Calculated properties

* clean m-HfO2(-111), Cl atom (in Cl4Si2; bonded to Si; one of 2 alike) of reacted Si2Cl6 (split into Cl4Si2 (on Hf and O) and 2 × Cl (on Hf)), surface coverage 0.76 nm⁻²: HSE06 ΔSCF on r²SCAN+rVV10 geometries (remark: its lab check passed, but had no case like this; other products may be lower) Cl 2p3/2 core-level binding energy (CLBE, from the surface's pre-adsorption vacuum level, aligned to one measured peak) 205.59 eV
* OH-terminated amorphous SiO2 (4.1 OH nm⁻²), Cl atom (in Cl3Ta; bonded to Ta; accepting an H bond from O; Cl-Ta 2.37 Å) of the adsorbed product of the step O-H* + O-TaCl4* → (O)2TaCl3* + HCl (earlier: TaCl5 binds at O-H and loses Cl as HCl), surface coverage 0.69 nm⁻²: r²SCAN ΔSCF on r²SCAN+rVV10 geometries (remark: its lab check passed, but had no case like this; one small patch, and a learned potential made the glass; the surface is metastable, as it has a lower form; the product may have lower forms) Cl 2p3/2 core-level binding energy (CLBE, from the surface's pre-adsorption vacuum level, aligned to one measured peak) 204.86 eV
* bare RuAl(110), Cl atom (in Cl4Mo; bonded to Mo, and to Al of the surface) of reacted MoCl5 (split into Cl4Mo (on Al and Ru) and Cl (on Al and Ru)), coverage 1.00 per nm²: r²SCAN ΔSCF on r²SCAN+rVV10 geometries (remark: its lab check passed, but had no case like this; other products may be lower) binding energy Eb of the chlorine 2p3/2 level with respect to the Fermi energy after calibration to one experimental line 198.62 eV
* Si(100)-(2×1), with one Cl on each dimer atom, surface Cl atom (bonded to Si; 1.1 Å below the adsorbate-free surface's top heavy atom) beside intact adsorbed imidazole, coverage 0.85 per nm²: r²SCAN ΔSCF on r²SCAN+rVV10 geometries (remark: a bond of the surface opens) Cl 2p3/2 core-level binding energy (CLBE, from the surface's pre-adsorption vacuum level, aligned to one measured peak) 202.76 eV
* bare Ru(0001), Cl atom (bonded to Si) of intact adsorbed Si(nPr)Cl3, coverage 0.99 per nm²: PBEsol ΔSCF on r²SCAN+rVV10 geometries (remark: its lab check passed, but had no case like this; at best metastable, as a reacted form is lower; the hole is probably overscreened in this small cell; a charge-transfer final state, so the main line may lie higher) binding energy Eb of the chlorine 2p3/2 level with respect to the Fermi energy after calibration to one experimental line 200.44 eV
* clean (0001)-oriented α-Al2O3 surface, Cl atom (in Cl5Si2; bonded to Si, and to Al of the surface; Cl-Si 2.39 Å, Cl-surface Al 2.39 Å) of reacted Si2Cl6 (split into Cl5Si2 (on Al and O) and Cl (on Al)), surface coverage 0.73 nm⁻²: r²SCAN ΔSCF on r²SCAN+rVV10 geometries (remark: its lab check passed, but had no case like this; other products may be lower) Cl 2p3/2 core-level binding energy (CLBE, from the surface's pre-adsorption vacuum level, aligned to one measured peak) 203.79 eV